Calculated properties

cesium rubidium gold bromide (CsRb₂Au₃Br₆) in C2/m
functional: HSE06
theoretical band gap: 4.46 eV

wurtzite silicon carbide, under uniaxial strain of +1% in the [112̄0] direction
functional: SOGGA11-X
theoretical band gap: 5.06 eV
lab value: unstrained SiC (2H, P63mc): band gap 3.3 eV (indirect)

intermetallic Zn₃AgCu₂ in P4/mmm
functional: SG4
theoretical band gap: 0.00 eV

ZnIn2SnN4 in I-42m
functional: PBEsol
theoretical band gap: 0.00 eV